Calculated properties

perovskite OsSrO₃ in #62
functional: DFT (r2SCAN)
largest atomic moment: 0.98 μB
magnetisation: 0.38 T
size of the spin polarisation at Fermi level: 90 %
lead of parallel spins over the best other order: 15 meV per magnetic atom

Ag2ZnCl6 in P1
functional: r2SCAN+rVV10
largest atomic moment: 0.31 μB
magnetisation: 0.00 T
lead of parallel spins over the best other order: -16 meV per magnetic atom

Yb4Rh7P6 in Im-3m
functional: DFT (r2SCAN)
remark: the magnetic order is undecided
largest atomic moment: 0.43 μB
magnetisation: 0.08 T
size of the spin polarisation at Fermi level: 76 %
lead of parallel spins over the best other order: 3 meV per magnetic atom

Cu₂CsS₂ in #140
functional: r2SCAN+rVV10
largest atomic moment: 0.05 μB
magnetisation: 0.01 T
size of the spin polarisation at Fermi level: 14 %
lead of parallel spins over the best other order: 0.5 meV per magnetic atom